DFT results

Tl5Si2 in Pmm2 by r²SCAN => magnetic moment 0.00 μB/atom
(0001)-oriented GaIrMn surface in P63/mmc by r²SCAN => work function Φ 4.01 eV